Calculated properties

Q: What does PBEsol ΔSCF on HSE06 geometries give for a Si atom (bonded to 3 C at 1.82 to 1.83 Å; 2.1 Å from the defect's centre; 6.1 Å into the 4H-SiC from the interface at the C face (000-1) of 4H-SiC) at a C vacancy (charge +2; 6.4 Å into the 4H-SiC from the interface at the Si face (0001) of 4H-SiC) in a stack of SiO2/4H-SiC structure with polar interfaces (remark: atoms' shifts narrowly missed their lab check; one small model of the interface; the frozen core made Si's shifts 12% too large in test molecules)?
A: The Si 2p core-level shift relative to the same atom in the defect-free structure is 0.98 eV, the initial-state contribution to the Si 2p core-level shift relative to the same atom without the defect is 1.42 eV and the final-state (screening) contribution to the Si 2p binding energy shift relative to the same atom in the defect-free structure is -0.44 eV.

Q: What does HSE06 ΔSCF give for a Si atom (bonded to 3 Si at 2.34 to 2.39 Å; 0.0 Å from the defect's centre; 0.8 Å into the Si from the interface) at a Si dangling bond (backed by three Si, a centre of the Pb family) (charge -1; 0.8 Å into the Si from the interface) in a stack of SiO2 on Si(001) (remark: atoms' shifts narrowly missed their lab check; one small model of the interface; the frozen core made Si's shifts 12% too large in test molecules)?
A: The Si 2p core-level shift relative to the same atom in the defect-free structure is -1.64 eV.

Q: What does r²SCAN ΔSCF on HSE06 geometries give for a Si atom (bonded to 3 O at 1.61 to 1.62 Å and 1 Si at 2.31 Å; bonded to the added O; 0.2 Å into the Si from the Si/SiO2 interface at the channel's upper face) at interstitial O (charge 0; 0.8 Å into the Si from the Si/SiO2 interface at the channel's upper face) in a stack of HfO2/SiO2 gate stack on Si(001) (remark: atoms' shifts narrowly missed their lab check; one small model of the interface; the frozen core made Si's shifts 12% too large in test molecules)?
A: The Si 2p core-level shift relative to the same atom in the defect-free structure is 0.49 eV.

Q: What does r²SCAN ΔSCF give for a defect pair of a silicon-on-carbon antisite and titanium substituting for silicon (SiC–TiSi) in 4H-silicon carbide [P63mc, #186] (4H polytype, charge 0, on the C site with 4 Si at 1.89 Å and the Si site with 4 C at 1.88 to 1.89 Å, atom: Si with 3 Si at 2.17 to 2.18 Å and 1 Ti at 2.35 Å, part of the defect) (remark: such values missed their lab check; the frozen core may make Si's shifts 10 to 20% too large)?
A: The Si 2p binding energy minus its site-averaged value in the defect-free lattice is -3.29 eV, the initial-state component of the Si 2p XPS chemical shift, referenced to the mean of all silicon sites in the defect-free crystal is -2.85 eV and the final-state relaxation contribution to the Si 2p BE shift from the perfect-lattice Si site average is -0.44 eV.